Simulation summary

## gaseous CuH, name: copper monohydride
binary-encounter-Bethe (BEB) theory on Hartree-Fock orbitals with an ωB97M-V threshold results
remark: not checked against measurements; Hartree-Fock's electronic state may differ from DFT's
kiz (Maxwellian, Te = 2 eV): 1.5e-16 m³/s
kiz (Maxwellian, Te = 3 eV): 1.1e-15 m³/s
kiz (Maxwellian, Te = 5 eV): 5.9e-15 m³/s
kiz (Maxwellian, Te = 10 eV): 2.7e-14 m³/s

## beta-Si3N4 (space group P6_3/m, No. 176), Ti_Si–V_N complex, charge -3, spin 1, on the N site with 3 Si at a mean 1.74 Å, about Cs symmetry, nucleus: Ti with 3 N at 2.02 to 2.11 Å and 2 Si at 2.48 Å, part of the defect and with the most spin
PBEsol on HSE06 geometries results
remark: transition-metal guests' couplings missed their lab check; the ground state is unsure; the orbital term is left out, and may be large
dipolar hyperfine constant T for ⁴⁷Ti (A∥ = a_iso + 2T): -4.26 MHz

## amorphous SiO2 film surface with an areal OH density of 4.1/nm², iodoethane adsorbed, lateral cell area: 1.45 nm²
HSE06-D3(BJ)//r2SCAN+rVV10 results
remark: not checked against measurements; one patch of a glass that a learned potential made; the slab has a lower form
non-dissociative adsorption energy (negative if bound): -0.88 eV

## Cl + Hf system (two neutral atoms in free space), lowest electronic state located, positive if the negative end points away from Hf
scalar-relativistic r2SCAN results
dipole moment at R = 0.3 Å: -0.26 D
dipole moment at R = 0.35 Å: -0.94 D
dipole moment at R = 0.4 Å: -4.13 D
dipole moment at R = 0.45 Å: -1.90 D
dipole moment at R = 0.5 Å: -1.66 D
dipole moment at R = 0.6 Å: -1.42 D

## InMe3 adsorbed on fluorinated monoclinic HfO2(-111), with 18.3 F per nm², coverage 0.76 per nm², reacted: split into InC2H6 (on F) and CH3 (on Hf), 1 In-C bond opened
rev-vdW-DF2//r2SCAN+rVV10 results
remark: not checked against measurements; the surface is metastable, as it has a lower form; other products may be lower
adsorption energy of the reacted state relative to the gas-phase molecule (negative if exothermic): -1.38 eV

## the reaction Si2Cl6* → SiCl2SiCl3* + Cl* on Si-terminated C54-TiSi2(111)
harmonic transition-state theory on RPBE//rev-vdW-DF2 results
300 °C reverse rate constant per site at unit coverages, log10(k/s⁻¹): 1.7
log10 of the reactive sticking probability at 300 °C: -16.1

## Σ51 [1-10] symmetrical tilt boundary on the (551) plane in f.c.c. iridium
RPBE results
remark: the same calculation in r2SCAN missed its lab check
EGB: 1.362 J/m²

## gaseous Ir(acac)(C2H4)⁺, doublet, cation of: (acetylacetonato)(ethylene)iridium
ωB97X-D3(BJ) results
charge on the Ir atom from Hirshfeld population analysis (HPA): 0.58 e
net charge on the acac moiety from Hirshfeld population analysis: 0.22 e
net charge on the bound ethylene molecule from Hirshfeld population analysis: 0.20 e
unpaired spin population on iridium from Hirshfeld analysis: 0.95
Hirshfeld spin population on the acetylacetonato ligand: 0.02
Hirshfeld spin population on the ethylene ligand: 0.03

## free-standing (10-10)-cut membrane of corundum-structured Al2O3 (R-3c) comprising 12 cationic layers, indexed with a = 4.8 Å, b = 4.8 Å, c = 13.0 Å, coverage of 6 H2O per 62 Å² on each surface
PBEsol on r2SCAN+rVV10 geometries results
remark: not checked against measurements; sensitive to the arrangement of H
abs(E_vac(top face) − E_vac(bottom face)): 0.00 eV

## amorphous InGaZnO4 of low density (5.53 g/cm³), Zn atom (bonded to 4 O; 3.82 Å from the defect) at an O vacancy (charge +2; the missing O was bonded to 2 In and 1 Zn; nearest metals Zn at 2.8 Å, In at 2.9 Å, Zn at 3.2 Å, In at 3.3 Å and Ga at 3.6 Å)
HSE06 on r2SCAN geometries results
remark: such values missed their lab check; a learned potential made the glass
⁶⁷Zn C_Q: 32.5 MHz

## sphalerite-type ZnO with Na and Al occupying 16.7% and 16.7% of the cation sublattice, respectively, fully relaxed, single Zn32Na8Al8O48 SQS
r2SCAN+rVV10 results
ECN(Zn): 3.8
mean interatomic distance from Zn to its bonded neighbors: 1.960 Å
ECN(Al): 4.0
mean interatomic distance from Al to its bonded neighbors: 1.785 Å
ECN(Na): 3.9
mean interatomic distance from Na to its bonded neighbors: 2.181 Å

## fluorinated β-Ga2O3 (010) surface with an F coverage of 11.6 nm⁻², reaction Ga(OiPr)* + 2 F* → Ga vacancy + GaF2(OiPr)(g) at a top Ga atom (originally bonded to 3 F and 2 O), lateral cell area of 1.37 nm²
HSE06-D3(BJ)//r2SCAN+rVV10 results
remark: not checked against measurements; the surface is metastable, as it has a lower form
energy required for desorption of the etch product: 5.00 eV